1. Se4 V5 (space group I4/m), (101) face, 6.2 Å thin film: r2SCAN+SOC work function 4.01 eV
2. Au8 Pd2 Y1 (space group C2/m), (100) face, 21.6 Å thin film: r2SCAN+rVV10+SOC work function 4.84 eV